{"formula": "Cd2Ga2O5", "sg": "R3m", "xc": "SevenNet-l3i5 (machine-learned potential)", "remark": "without LO-TO splitting", "maximum zone-center phonon frequency (no LO-TO splitting) [cm-1]": 552}
{"formula": "Ca3STe2", "sg": "I4/mmm", "xc": "DFT-PBEsol", "remark": "without LO-TO splitting", "maximum zone-center phonon frequency (no LO-TO splitting) [cm-1]": 249}
{"formula": "Na4Ca4AsP3", "sg": "P-43m", "xc": "DFT-PBEsol", "remark": "doubtful", "m_h* (harmonic average over directions) [m_0]": 2.885}
{"formula": "beta-BeO", "case": "[110] axis strained by +2%, remaining dimensions unchanged", "xc": "DFT-r2SCAN", "lowest optical-branch frequency at the BZ center (negative for an imaginary mode) [cm-1]": 194.5}
{"formula": "YOH", "sg": "R-3m", "xc": "DFT-PBEsol", "static relative permittivity": 14.3}
{"formula": "LiRhNiIn", "sg": "F-43m", "xc": "RPA@r2SCAN", "formation enthalpy [eV atom⁻¹]": -0.25}
{"formula": "SrCa2PbTe2Se2", "sg": "P2/m", "xc": "DFT-PBEsol", "bulk elastic modulus [GPa]": 44}
{"formula": "GaScIn2N4", "sg": "Cm", "xc": "DFT-r2SCAN", "volume [Å³ per atom]": 11.6}
{"formula": "CaLa2GeN", "sg": "P4/mmm", "case": "constrained to the CaLa2SnN lattice", "xc": "DFT-PBEsol", "density of electronic states g(E) within roughly 0.2 eV on either side of the Fermi level [states/eV per atom]": 0.483}
{"formula": "Ni3Pd", "sg": "I4/mmm", "xc": "DFT-HSE06", "volume [Å³ per atom]": 12.4}
{"formula": "trigonal Se", "sg": "P3121", "case": "P = 4 GPa", "lab value": "Se (P3121) at ambient pressure: band gap 1.74 eV", "xc": "HSE06+D3(BJ)", "calculated band-gap energy [eV]": 0.97}
{"formula": "Cu3PS4", "sg": "P-43m", "xc": "DFT-r2SCAN", "formation enthalpy [eV atom⁻¹]": -0.35}
{"formula": "Zr3Ag2PdAl3", "sg": "P-62m", "xc": "DFT-r2SCAN", "formation enthalpy [eV atom⁻¹]": -0.48}
{"formula": "Al6PSb5", "sg": "P3m1", "xc": "DFT (LDA)", "volume [Å³ per atom]": 26.9}
{"formula": "ordered PbGe0.5Si4.5", "sg": "P3m1", "xc": "WC", "density of electronic states g(E) within roughly 0.4 eV on either side of the Fermi level [states/eV per atom]": 0.203}
{"formula": "LaNiGe", "sg": "I41md", "xc": "PET-OMat-S (machine-learned potential)", "shear modulus (VRH average) [GPa]": 23.30, "polycrystalline Young's modulus (Hill) [GPa]": 64.04, "elastic stiffness constant C11 [GPa]": 110.2, "elastic stiffness constant C12 [GPa]": 61.16, "elastic stiffness constant C13 [GPa]": 76.77, "elastic stiffness constant C33 [GPa]": 120.7}
{"formula": "ZnSc2GeN4", "sg": "I-4", "case": "constrained to the ZnSc2SnN4 lattice", "xc": "DFT-r2SCAN", "lowest optical-branch frequency at the BZ center (negative for an imaginary mode) [cm-1]": 159.8}
{"formula": "HP3-SiS2", "case": "uniaxial [100] strain of -0.5%", "xc": "DFT-PBEsol", "lowest optical-branch frequency at the BZ center (negative for an imaginary mode) [cm-1]": 114.8}
{"formula": "Cs3KAu2P2", "sg": "Pm", "xc": "PET-OMat-S+D3(BJ) (machine-learned potential)", "shear modulus (VRH average) [GPa]": 6.59, "polycrystalline Young's modulus (Hill) [GPa]": 17.75, "Poisson's ratio (Hill)": 0.345, "longitudinal sound speed in the polycrystalline material [km s⁻¹]": 2.217, "S-wave velocity of the polycrystalline material [km s⁻¹]": 1.077, "Debye temperature derived from elastic moduli [K]": 112.8}
{"formula": "TaMo4W", "sg": "Amm2", "xc": "DFT-HSE06", "calculated band-gap energy [eV]": 0.00}
{"formula": "MgTe", "sg": "F-43m", "case": "biaxially strained by -3% in the (111) plane, cell otherwise fixed", "xc": "DFT-r2SCAN", "avg. NN distance r_NN [Å]": 2.740, "shortest Te–neighbor distance in the first coordination shell [Å]": 2.740, "maximum first-shell Te–neighbour separation r_max [Å]": 2.753}
{"formula": "Al2NP", "sg": "Pmn21", "case": "(001) plane strained biaxially by +3%", "xc": "DFT-r2SCAN", "energy difference ΔE with respect to the unstrained lattice [meV atom⁻¹]": 23.83, "average in-plane stress (σ_xx + σ_yy)/2 (tensile > 0) [GPa]": 8.354}
{"formula": "CdH4O2Br2", "sg": "C2/m", "xc": "SevenNet-0 (machine-learned potential)", "formation enthalpy [eV atom⁻¹]": -1.03}
{"formula": "Hg3SeTe2", "sg": "Pmm2", "xc": "DFT-r2SCAN", "calculated density [g/cm^3]": 7.743, "avg. NN distance r_NN [Å]": 2.753, "lattice parameter a [Å]": 4.560, "lattice parameter b [Å]": 13.70, "c lattice constant [Å]": 6.424, "average Hg-site bond length (4 nearest neighbors) [Å]": 2.792}